First-principles data

Li₂BiSbO₆ (space group P2/c), (111) facet
functional: r2SCAN meta-GGA
surface energy σ: 1.1 J/m2

Co₃Ni₄Ga₅ (space group P3̄m1), neutral vacancy on the Co sublattice, Co-rich
functional: r2SCAN meta-GGA
energy of formation: 0.3 eV

Ni₃Al₂Si₃ (space group Pmmn)
functional: r2SCAN meta-GGA
density ρ: 5.06 g/cm^3
energy relative to the most stable decomposition products: 7 meV/atom
E_coh: 4.92 eV atom⁻¹
DOS(EF): 0.21 per eV per atom

Al₃₅P₃₆H₃ (space group P3m1), (101̄0) facet
functional: r2SCAN meta-GGA
surface energy σ: 0.8 J/m2